4H-silicon carbide, complex formed by Cl at the C position and vanadium at the Si position, 4H polytype, charge +1, spin 3/2, on the quasi-cubic site of C and the quasi-cubic site of Si, about Cs symmetry, nucleus: Cl with 3 Si at 2.24 to 2.55 Å and 1 V at 2.35 Å, part of the defect, 2.35 Å from the atom with the most spin; PBEsol on HSE06 geometries; quadrupole coupling eQVzz/h of ³⁵Cl: 14.0 MHz; net spin on the atom (in its Voronoi cell): 0.076 electrons
baddeleyite (zirconia), Cl$_{\mathrm{O}}$-Nb$_{\mathrm{Zr}}$ complex, charge 0, spin 1, on the O site with 3 Zr at a mean 2.09 Å, about C1 symmetry, nucleus: Cl with 1 Nb at 2.36 Å, 2 Zr at 2.44 to 2.62 Å and 3 O at 2.65 to 2.71 Å, part of the defect, 2.36 Å from the atom with the most spin; PBEsol on HSE06 geometries; quadrupole coupling eQVzz/h of ³⁵Cl: 11.3 MHz; net spin on the atom (in its Voronoi cell): 0.057 electrons
alpha-Al2O3 in R-3c, Ca on Al's site next to Cl on O's site, charge +2, spin 1, about C1 symmetry, nucleus: Cl with 3 Al at 2.14 to 2.25 Å and 1 Ca at 2.50 Å, part of the defect, 6.03 Å from the atom with the most spin; HSE06 hybrid DFT; quadrupole coupling eQVzz/h of ³⁵Cl: -13.4 MHz; field-gradient asymmetry η: 0.86; net spin on the atom (in its Voronoi cell): 0.008 electrons; net p spin on the atom (in its PAW sphere): 0.007 electrons